First-principles data

- Ni9Ga2Ge in P4/mmm: r²SCAN ε2^inter(3 eV) 8.7, ε2^inter(5 eV) 7.6
- Zn5Al3 in Cmmm: r²SCAN ε2^inter(0.5 eV) 111, ε2^inter(0.75 eV) 27, ε2^inter(1 eV) 11, ε2^inter(1.25 eV) 6.3, ε2^inter(1.5 eV) 5.0, ε2^inter(2 eV) 16
- SrCu4SbP2 in P4/mmm: r²SCAN ε2^inter(0.5 eV) 44, ε2^inter(0.75 eV) 46, ε2^inter(1 eV) 22, ε2^inter(1.25 eV) 18, ε2^inter(1.5 eV) 10, ε2^inter(2 eV) 7.4
- Ba2Zn3 in Immm: r²SCAN ε2^inter(0.5 eV) 52, ε2^inter(0.75 eV) 40, ε2^inter(1 eV) 31, ε2^inter(1.25 eV) 23, ε2^inter(1.5 eV) 23, ε2^inter(2 eV) 12
- SrAu6Sn2 in P4/mmm: r²SCAN ε2^inter(0.5 eV) 34, ε2^inter(0.75 eV) 43, ε2^inter(1 eV) 46, ε2^inter(1.25 eV) 30, ε2^inter(1.5 eV) 23, ε2^inter(2 eV) 25
- IrGe in Pnma: r²SCAN ε2^inter(0.5 eV) 20, ε2^inter(0.75 eV) 13, ε2^inter(1 eV) 10, ε2^inter(1.25 eV) 11, ε2^inter(1.5 eV) 10, ε2^inter(2 eV) 15
- Ti5S2 in C2/c: r²SCAN ε2^inter(0.5 eV) 68, ε2^inter(0.75 eV) 53, ε2^inter(1 eV) 41, ε2^inter(1.25 eV) 33, ε2^inter(1.5 eV) 30, ε2^inter(2 eV) 24
- Mg3IrGa3Ge2 in P-62m: r²SCAN ε2^inter(0.5 eV) 6.4, ε2^inter(0.75 eV) 5.9, ε2^inter(1 eV) 17, ε2^inter(1.25 eV) 20, ε2^inter(1.5 eV) 23, ε2^inter(2 eV) 21
- Ti3SiN in Cmcm: r²SCAN ε2^inter(0.5 eV) 56, ε2^inter(0.75 eV) 35, ε2^inter(1 eV) 31, ε2^inter(1.25 eV) 26, ε2^inter(1.5 eV) 24, ε2^inter(2 eV) 17
- La2CuGeN in P21/m: r²SCAN ε2^inter(3 eV) 9.3, ε2^inter(5 eV) 8.6
- Ni3AuN in Pm-3m: r²SCAN ε2^inter(0.5 eV) 56, ε2^inter(0.75 eV) 37, ε2^inter(1 eV) 35, ε2^inter(1.25 eV) 19, ε2^inter(1.5 eV) 13, ε2^inter(2 eV) 9.3
- Ta8Nb3 in C2/m: r²SCAN ε2^inter(0.5 eV) 34, ε2^inter(0.75 eV) 11, ε2^inter(1 eV) 8.1, ε2^inter(1.25 eV) 8.7, ε2^inter(1.5 eV) 8.5, ε2^inter(2 eV) 7.6
- SrPd2P2 in I4/mmm: r²SCAN ε2^inter(3 eV) 8.5, ε2^inter(5 eV) 6.4
- La3MgO in Pmmm: r2SCAN+rVV10 ε2^inter(0.5 eV) 61, ε2^inter(0.75 eV) 42, ε2^inter(1 eV) 37, ε2^inter(1.25 eV) 25, ε2^inter(1.5 eV) 21, ε2^inter(2 eV) 15
- Pd2ZnAl6 in C2/m: r²SCAN ε2^inter(0.5 eV) 125, ε2^inter(0.75 eV) 108, ε2^inter(1 eV) 88, ε2^inter(1.25 eV) 60, ε2^inter(1.5 eV) 40, ε2^inter(2 eV) 23
- LaNiRh2B in P4/mmm: r²SCAN ε2^inter(3 eV) 15, ε2^inter(5 eV) 12
- ScCu4Ga2 in R-3m: r²SCAN ε2^inter(0.5 eV) 107, ε2^inter(0.75 eV) 64, ε2^inter(1 eV) 42, ε2^inter(1.25 eV) 31, ε2^inter(1.5 eV) 16, ε2^inter(2 eV) 7.9
- Hf2ZrN in Pnna: r²SCAN ε2^inter(3 eV) 11, ε2^inter(5 eV) 7.8
- Mo4Rh2Ir3 in C2/m: r²SCAN ε2^inter(0.5 eV) 142, ε2^inter(0.75 eV) 91, ε2^inter(1 eV) 66, ε2^inter(1.25 eV) 52, ε2^inter(1.5 eV) 46, ε2^inter(2 eV) 41
- Y5Ni2Si in I4/mcm: r²SCAN ε2^inter(0.5 eV) 69, ε2^inter(0.75 eV) 45, ε2^inter(1 eV) 36, ε2^inter(1.25 eV) 28, ε2^inter(1.5 eV) 22, ε2^inter(2 eV) 17
- MgPd6Ag2 in P42/mnm: r²SCAN ε2^inter(0.5 eV) 88, ε2^inter(0.75 eV) 52, ε2^inter(1 eV) 34, ε2^inter(1.25 eV) 26, ε2^inter(1.5 eV) 23, ε2^inter(2 eV) 16
- Y2SbO2 in I4/mmm: r²SCAN ε2^inter(0.5 eV) 0.94, ε2^inter(0.75 eV) 0.26, ε2^inter(1 eV) 0.10, ε2^inter(1.25 eV) 0.05, ε2^inter(1.5 eV) 0.06, ε2^inter(2 eV) 0.07
- Sr2PtSn6 in Amm2: r²SCAN ε2^inter(0.5 eV) 38, ε2^inter(0.75 eV) 30, ε2^inter(1 eV) 29, ε2^inter(1.25 eV) 21, ε2^inter(1.5 eV) 18, ε2^inter(2 eV) 16
- TiNb6Au in Amm2: r²SCAN ε2^inter(3 eV) 17, ε2^inter(5 eV) 14